First-principles data

We ran MACE-MPA-0 (machine-learned potential) on monoclinic Mo5Fe (space group No. 12) and found that its energy of formation is 0.10 eV per atom.
We ran r2SCAN+SOC on tetragonal SrAu4Bi4 (space group No. 87) (remark: doubtful: it includes the strain energy of another functional's geometry) and found that its energy of formation is -0.23 eV per atom.
When tetragonal Zn2SnSiSb4 (space group No. 82) is calculated with hybrid DFT (HSE06) (remark: doubtful: it includes the strain energy of another functional's geometry), the energy of formation is -0.07 eV per atom.
We ran DFT (PBEsol) on tetragonal BaSe2Te (space group No. 113) and found that its energy of formation is -1.11 eV per atom.